First-principles data

We ran HSE06 + spin-orbit coupling on n-type carriers in Zn<sub>5</sub>Al<sub>2</sub>S<sub>8</sub> [I-4m2] and found that its maximum S²σ/τ at 300 K for abs(S) ≥ 100 μV/K is 2.0 ×10¹⁰ W/(m K² s) and its maximum S²σ/τ at 600 K for abs(S) ≥ 100 μV/K is 5.8 ×10¹⁰ W/(m K² s).